Computed values

The reaction CoCp2 → Co(C5H5)* + C5H5* (CoCp2 = bis(cyclopentadienyl)cobalt) at a full inhibitor layer of butanethiol (bound by BuSH → C4H9S* + ½ H2; 5.7 per nm²) on clean Ru(0001) surface (at a gas pressure of 10 Pa, in a 1.57 nm² simulation cell) was studied in transition-state theory on optB88-vdW//r2SCAN+rVV10 (remark: not checked against measurements; from a constrained structure, not a true saddle; the inhibitors move aside, over an unknown barrier; with estimated vibrations), where its log10[k(250 °C)/s⁻¹] for the adsorbed precursor state reacting equals -36.2.
The reaction O-H* + HfCl4 → O-HfCl3* + HCl on aminated (001) surface of monoclinic HfO2 with bridging NH2 and OH densities of 3.8 and 3.8 nm⁻², respectively (at a gas pressure of 10 Pa, in a 1.06 nm² simulation cell) was studied in transition-state theory on HSE06-D3(BJ)//r2SCAN+rVV10 (remark: r2SCAN+rVV10 missed its lab check on sticking probabilities; the slab has a lower form), where its activation energy for reaction out of the adsorbed state from the Arrhenius equation at 250 °C equals 1.07 eV, its log10[k(250 °C)/s⁻¹] for the adsorbed precursor state reacting equals 2.4, its log10 k_r (reverse reaction, k_r in s⁻¹) at 250 °C equals 2.1 and its log10 γ (γ = reaction probability per collision) at 250 °C equals 0.0.
The reaction C8H18O3P* + H2 → OctPO3H2 + H* at a full inhibitor layer of octylphosphonic acid (bound by OctPO3H2 → PC8H18O3* + ½ H2; 5.4 per nm²) on clean W(110) surface (1.48 nm² supercell) was studied in optB88-vdW//r2SCAN+rVV10 (remark: r2SCAN+rVV10 missed its lab check on layers' densities and losses), where its barrier height measured from the adsorbed state equals 1.05 eV, its apparent activation energy relative to the separated reactants equals 1.03 eV, its energy of the adsorbed products relative to the separated reactants equals 0.97 eV, its overall energy change of reaction from isolated reactants to isolated products equals 3.16 eV and its gaseous product desorption energy equals 2.19 eV.
The reaction O-H* + AlH3(NMe3) → O-AlH2(NMe3)* + H2 (AlH3(NMe3) = trihydrido(trimethylamine)aluminium) on amorphous SiO2 surface bearing 4.1 OH groups per nm² (at a gas pressure of 10 Pa, in a 1.45 nm² simulation cell) was studied in transition-state theory on r2SCAN+rVV10 (remark: not checked against measurements; one patch of a glass that a learned potential made; the slab has a lower form), where its log10 of the pre-exponential factor for product desorption in s⁻¹ at 250 °C equals 12.5 and its decadic logarithm of the rate constant for release of the gaseous product from the surface in s⁻¹ at 250 °C equals 12.7.
The reaction Ru(tmm)(CO)3 → C7H5O3Ru* + H* (by C-H scission; Ru(tmm)(CO)3 = tricarbonyl(trimethylenemethane)ruthenium) on clean Cu(100) surface (1.01 nm² supercell) was studied in r2SCAN+rVV10 (remark: this method missed its lab check on barriers; the adsorbed molecule has a nearly broken bond), where its barrier height measured from the adsorbed state equals 1.67 eV.
The reaction Ru(tmm)(CO)3 → Ru(tmm)(CO)2* + CO* (Ru(tmm)(CO)3 = tricarbonyl(trimethylenemethane)ruthenium) at a full inhibitor layer of dichlorodimethylsilane (bound by SiMe2Cl2 → SiC2H6Cl* + Cl*; 1.7 per nm²), less one molecule per cell, on TiN(100) (clean surface) (at a gas pressure of 10 Pa, in a 1.78 nm² simulation cell) was studied in transition-state theory on r2SCAN+rVV10 (remark: not checked against measurements; from a constrained structure, not a true saddle; its electronic state is in doubt; with estimated vibrations), where its activation energy for reaction out of the adsorbed state from the Arrhenius equation at 250 °C equals 0.97 eV, its log10(A / s⁻¹) for the reaction from the adsorbed state at 250 °C equals 13.1, its log10[k(250 °C)/s⁻¹] for the adsorbed precursor state reacting equals 3.7 and its log10 of the gross forward rate per site in s⁻¹ at 250 °C, not corrected for the reverse reaction equals -0.3.
The reaction Mo(cht)(CO)2* + H2 → MoH(CO)2(cht·H)* on β-Si3N4(0001) with 6.0 OH and 6.0 NH per nm², carrying the product of Mo(cht)(CO)3 → Mo(cht)(CO)2* + CO (1.50 nm² supercell) was studied in optB88-vdW//r2SCAN+rVV10 (remark: not checked against measurements; the precursor's own reaction is doubtful; the slab has a lower form), where its energy of the adsorbed products relative to the separated reactants equals 1.04 eV.